Simulation summary

The (010) surface of Zr2ZnAl [Amm2] (8.4 Å film) was studied in DFT-LDA, where its density of states within about 0.2 eV of the Fermi energy equals 1.247 states/eV per atom.

A zirconium-for-titanium substitution in CdI2-type TiTe2 (1-in-9 replacement) was studied in HSE06+D3(BJ), where its substitutional energy equals -0.48 eV.

The (100) surface of TiPd2Sn [I4/mmm] (8.5 Å film) was studied in TM, where its WF equals 4.49 eV.

Al4Fe5W(101) [P4/mmm] (film 11.3 angstroms in thickness) was studied in BEEF-vdW, where its WF equals 4.36 eV.

Within r²SCAN+rVV10, Bi substituting for Se (next to 4 Cu) in Cu4TeSe5 [Pmmn] (1 in 20) is found to have a density of states within about 0.4 eV of the Fermi energy of 0.542 states/eV per atom.

Within HSE06 hybrid DFT, Rb2CdSnTe4 [I-42m] is found to have a cell length a of 8.986 Å, a unit cell dimension c of 7.485 Å, a ρ of 5.013 g cm⁻³, a ⟨d_NN⟩ of 3.028 Å and a separation of the closest pair of atoms of 2.769 Å.

A zirconium-for-niobium substitution (site 2 of 5) in Al2Nb5TiC4 [P3m1] (1-in-20 replacement) was studied in HSE06 hybrid DFT (remark: doubtful: the cell isn't fully relaxed), where its density of states within about 0.4 eV of the Fermi energy equals 0.261 states/eV per atom.

Within mBEEF, neutral antisite selenium on the antimony sublattice in Ag3SbSe3 [R-3] (28 atoms per supercell) is found to have a theoretical max. energy gap near E_F of 0.255 eV and a theoretical energy gap between occupied and unoccupied states of 0.000 eV.

Zn6Au2Pd [C2/m] was studied in PET-OMAD-S (machine-learned potential), where its cell volume per atom equals 14.4 A^3/atom.

A nickel-for-boron substitution in Ca2BN2F [Pnma] (1-in-8 replacement) was studied in TM, where its total magnetic moment per cell equals 1 Bohr magnetons and its maximum spin magnetic moment on a single atom equals 0.515 Bohr magnetons.

Within DFT (PBEsol), a manganese-for-nickel substitution (site 1 of 4) in Ni7Pt3Fe4 [P4/mmm] (Mn doping level: 7.14%) is found to have a cell length a of 2.599 Å, a unit cell dimension c of 24.59 Å, an average distance from the dopant site to its 12 nearest neighbors of 2.619 Å and a relative change in volume per atom of 0.581 %.

Ru substituting for Cd in CdSe [Fm-3m] (12.5% Ru) was studied in r2SCAN meta-GGA, where its cell length a equals 5.615 Å, its average distance from the dopant site to its 6 nearest neighbors equals 2.616 Å and its relative change in volume per atom equals -3.649 %.